First-principles data

r2SCAN+U+rVV10 shifted to the HSE06 gap gives monoclinic MnCu5Br12 (C2/m, #12) a long-wavelength index of refraction of 2.38, an optical permittivity ε_opt of 5.65, a RI at 589 nm of 2.84, a long-wavelength birefringence of 0.765, a 589 nm birefringence of 1.420 and an absorption threshold for vertical transitions at α = 1 μm⁻¹ of 1.61 eV. r2SCAN shifted to the HSE06 gap predicts that monoclinic Ag2Ca2F7 (C2/m, #12) has a long-wavelength index of refraction of 1.94, an optical permittivity ε_opt of 3.75, a long-wavelength birefringence of 1.140, a 589 nm birefringence of 1.319, an absorption threshold for vertical transitions at α = 1 μm⁻¹ of 1.45 eV and a computed offset of the absorption onset above the band gap of 0.01 eV. r2SCAN shifted to the HSE06 gap with spin–orbit coupling gives trigonal BiPbRbBr6 (P-31c, #163) a long-wavelength index of refraction of 2.06, an optical permittivity ε_opt of 4.25, a RI at 589 nm of 2.21, a long-wavelength birefringence of 0.025, a 589 nm birefringence of 0.038 and an Abbe number of 8.6. r2SCAN shifted to the HSE06 gap gives cubic TmKCs2F6 (Fm-3m, #225) (remark: 4f levels left out) a long-wavelength index of refraction of 1.47, an optical permittivity ε_opt of 2.17, a RI at 589 nm of 1.48, an Abbe number of 91, an absorption threshold for vertical transitions at α = 1 μm⁻¹ of 8.90 eV and a computed offset of the absorption onset above the band gap of 0.07 eV. r2SCAN+rVV10 shifted to the HSE06 gap predicts that monoclinic C8H10Cl2O4Pb2 (P21/c, #14) has a long-wavelength index of refraction of 1.87, an optical permittivity ε_opt of 3.49, a RI at 589 nm of 1.91, a long-wavelength birefringence of 0.077, a 589 nm birefringence of 0.083 and an Abbe number of 33. r2SCAN+rVV10 shifted to the HSE06 gap gives monoclinic LaNaBr4 (P2/c, #13) a long-wavelength index of refraction of 1.79, an optical permittivity ε_opt of 3.20, a RI at 589 nm of 1.82, a long-wavelength birefringence of 0.043, a 589 nm birefringence of 0.048 and an Abbe number of 32. r2SCAN+rVV10 shifted to the HSE06 gap gives PdAu2F8 (C2/m) a long-wavelength index of refraction of 3.14, an optical permittivity ε_opt of 9.83, a long-wavelength birefringence of 2.401, a 589 nm birefringence of 1.249, an absorption threshold for vertical transitions at α = 1 μm⁻¹ of 1.56 eV and a computed offset of the absorption onset above the band gap of 0.13 eV. r2SCAN+rVV10 shifted to the HSE06 gap predicts that monoclinic PtTe2S6 (C2/m, #12) has a long-wavelength index of refraction of 3.42, an optical permittivity ε_opt of 11.7, a RI at 589 nm of 4.03, a long-wavelength birefringence of 0.664, a 589 nm birefringence of 1.083 and an absorption threshold for vertical transitions at α = 1 μm⁻¹ of 1.40 eV. r2SCAN shifted to the HSE06 gap gives orthorhombic BeHgS2 (Pmn21, #31) a long-wavelength index of refraction of 2.53, an optical permittivity ε_opt of 6.42, a RI at 589 nm of 2.77, a long-wavelength birefringence of 0.228, a 589 nm birefringence of 0.184 and an absorption threshold for vertical transitions at α = 1 μm⁻¹ of 2.22 eV. r2SCAN+U+rVV10 shifted to the HSE06 gap predicts that monoclinic VCa2SrCl8 (P2/m, #10) has a long-wavelength index of refraction of 1.70, an optical permittivity ε_opt of 2.88, a RI at 589 nm of 1.72, a long-wavelength birefringence of 0.023, a 589 nm birefringence of 0.024 and an Abbe number of 46. r2SCAN+U shifted to the HSE06 gap gives Bi12FeO20 (I222) a long-wavelength index of refraction of 2.34, an optical permittivity ε_opt of 5.46, a RI at 589 nm of 2.40, a long-wavelength birefringence of 0.037, a 589 nm birefringence of 0.119 and an absorption threshold for vertical transitions at α = 1 μm⁻¹ of 1.97 eV. r2SCAN shifted to the HSE06 gap gives Rb2LiCoH6 (P-3m1) a long-wavelength index of refraction of 1.68, an optical permittivity ε_opt of 2.82, a RI at 589 nm of 1.71, a long-wavelength birefringence of 0.030, a 589 nm birefringence of 0.036 and an Abbe number of 34.